Computed values

Formula; Space group; System; Method; Remark; Result; experiment
the second transition state in the aqueous cleavage of the Si-H bond of SiH-H on an edge of a ten-atom cage cut from silicon and capped with H, as on a (100) face (a cluster model of silicon) by HF2⁻; -; "3 further explicit waters, etchant at 1 mol/L, associative path; at this point: Si-H breaks and H transfer"; B3LYP-D4/C-PCM; -; "length of the Si–H bond to the leaving group 1.902 Å; imaginary-mode frequency ν_i (magnitude) 434 cm-1"; -
diamond cubic Si; Fd-3m; vanadium (V, which isn't a vacancy) on Si's site, in its lowest form at each charge; HSE06; -; "relaxation volume in charge state -1 with the Fermi level at the valence band maximum 6.9 Å^3; relaxation volume in charge state -1 with the Fermi level at the conduction band minimum 9.8 Å^3; biaxial strain coefficient of the formation energy ((001) plane, tensile strain positive) in charge state -1, Fermi energy at the valence-band maximum -53 meV/%; linear coefficient of E_f(ε) for uniaxial stress in the [110] direction, ε > 0 in tension, charge state -1, ε_F at the VBM -25 meV/%"; -
reaction of adsorbed IrF6 with adsorbed SiI3 to give adsorbed IrF5 and SiFI3 on silicon-terminated IrSi(011) (lattice constants b < a < c); -; -; harmonic transition-state theory on rev-vdW-DF2; "this method missed its lab check on barriers; only an estimate, as no saddle converged"; "lg(k_f/s⁻¹) at 200 °C, site-normalised, unit coverages -23.3; lg(k_f/s⁻¹) at 300 °C, site-normalised, unit coverages -16.9; lg(k_f/s⁻¹) at 400 °C, site-normalised, unit coverages -12.3; log10 of the site-normalized backward rate constant in s⁻¹ at unit coverages, 300 °C -24.6"; -
reaction Mo(C2H5)Cp2Cl* + H* → MoCp2Cl* + C2H6* on Mo(110); -; -; RPBE//rev-vdW-DF2; this method puts whole depositions too far uphill; reaction energy E_rxn, non-interacting separate adsorbates -0.36 eV; -
heavily doped Ge (Fd-3m) with P substituting for 0.781% of the host atoms (3.4×10²⁰ cm⁻³); -; periodic array of neutral dopants, at the undoped r2SCAN lattice, no spin-orbit coupling, conduction band edge taken at L; TASK on r2SCAN geometries; "the same calculation in HSE06 missed its lab check; the band edge that is followed isn't the host's outermost in this method"; calculated doping-induced band gap change between the host-like band edges -0.031 eV; -
NiSi; Pnma; (111) surface, outer planes as cut: Si/Si/Ni/Si at depths of 0.0/0.1/0.2/0.4 Å, axes: 5.2 × 3.4 × 5.6 Å; rev-vdW-DF2; not checked against measurements; work function Φ 5.0 eV; NiSi (Pnma): work function = 4.7 eV
the aqueous cleavage of the Si-Si bond of Si(SiH3)F2-SiH3 (a cluster model of silicon) by H3PO4; -; 3 further explicit waters, etchant at 1 mol/L, associative path; ωB97M-V/SMD//B3LYP-D4; "this method missed its lab check; in ωB97M-V/SMD it lies below a neighboring minimum, so is no barrier from that side; the vibrations don't confirm a saddle"; ΔG_TS1 relative to the sum of the isolated reactants (Si–O bond making, T = 25 °C) 16.5 kJ mol⁻¹; -
bare cubic TaN(100); -; 0.77 nm² cell; RPBE//r2SCAN+rVV10; -; φ 2.94 eV; -
monoclinic (P21/c) HfO2 with Al on 6.25% and Ce on 3.12% of cation sites and compensating vacancies on 1.56% of O sites; -; stress-free, one quasi-random Hf29Al2CeO63 cell; HSE06 on r2SCAN+rVV10 geometries; not checked against measurements; "HOMO energy relative to the polar Pca2_1 phase, anion-aligned -0.05 eV; anion-aligned conduction band edge, with the polar Pca21 phase's conduction band edge as zero 0.42 eV"; -
B in place of one Si atom in the top plane of the Mo/Si-terminated tetragonal MoSi2(110) surface; -; B relaxes off the site; RPBE on rescaled rev-vdW-DF2 geometries; the same calculation in rev-vdW-DF2 missed its lab check on pure metals; "substitution energy of B for Si (B referenced to gas-phase BH3 minus 3/2 H2, Si to solid Si) 0.41 eV; segregation energy relative to the equivalent site 4.5 Å below the surface (negative if this site is favored) -0.44 eV"; -
hexagonal InAuLa; #189; r2SCAN structure; LAK + Boltzmann transport with a constant relaxation time; "the same calculation in r2SCAN missed its lab check on Hall coefficients for a constant mean free path; so anisotropic that a polycrystal's value can lie far from the mean"; "ordinary R_H at 295 K (H ∥ a, low-field limit, negative if electron-like) 5.81 ×10⁻¹⁰ m³/C; low-field ordinary Hall coefficient R_H at 295 K for B ∥ c 27.5 ×10⁻¹⁰ m³/C; direction-averaged ordinary low-field Hall coefficient R_H at 295 K (negative for electrons) 13.0 ×10⁻¹⁰ m³/C"; -
amorphous phase of In-Ga-Zn-O with 1:3:6 cation stoichiometry; -; "Zn atom (bonded to 4 O; 3.62 Å from the defect) at an O vacancy holding one H (charge +1; as H on metal; the missing O was bonded to 2 Ga and 1 Zn; nearest metals Ga at 1.8 Å, Zn at 2.3 Å, Ga at 2.3 Å, Zn at 3.1 Å and Ga at 3.1 Å)"; r2SCAN; "such values missed their lab check; a learned potential made the glass; the sign means little, as η is near 1"; "QCC C_Q for Zn-67 18.6 MHz; quadrupole asymmetry parameter η 0.97"; -
amorphous InGaZnO4; -; "Ga atom (bonded to 5 O; 3.83 Å from the defect) at an O vacancy (charge +2; the missing O was bonded to 1 In and 3 Zn; nearest metals Zn at 2.0 Å, Zn at 2.1 Å, In at 2.3 Å, Zn at 2.6 Å and In at 3.2 Å)"; HSE06 on r2SCAN geometries; "such values missed their lab check; a learned potential made the glass"; C_Q(⁷¹Ga) -21.0 MHz; -
H-transfer step from adsorbed BHCl to the Cu(111) surface, BHCl* → BCl* + H*; -; -; r2SCAN+rVV10//rev-vdW-DF2; the same calculation in rev-vdW-DF2 missed its lab check; transition-state energy relative to the adsorbed reactant 0.34 eV; -
beta-Ga2O3 (C2/m) containing 3.2×10²¹ antimony atoms per cubic centimeter in place of 8.33% of its gallium atoms; -; periodic array of neutral dopants, site beside 6 O, at the undoped r2SCAN lattice, site symmetry m, no spin-orbit coupling; LAK on r2SCAN geometries; "not checked against measurements; the conduction band edge is ill-defined"; "doping-induced shift of the lowest level of the split conduction band edge -1.486 eV; spectral weight of the lowest sublevel of the split CBM 53 %; E(2nd-lowest split CBM level, doped) − E_CBM(undoped) 0.991 eV; fraction of conduction-band-edge spectral weight in the second lowest of the split levels 44 %"; -
aqueous reaction Si(OSiH3)2(OH)-NHSiH3 + H2O (Si-N bond cleavage, silicon oxynitride cluster model); -; 3 further explicit waters, in pure water, associative path; ωB97M-V/SMD//B3LYP-D4; "this method missed its lab check; in ωB97M-V/SMD it lies below a neighboring minimum, so is no barrier from that side"; "free energy of the hydrogen-transfer transition state TS2 with respect to the isolated reactants at 25 °C 78.7 kJ mol⁻¹; Gibbs free energy of TS3 (H transfer) relative to the separated reactants at 25 °C 78.8 kJ mol⁻¹; TS4 Gibbs energy ΔG referenced to the separate reactants at 25 °C (Si–N bond rupture) 22.1 kJ mol⁻¹"; -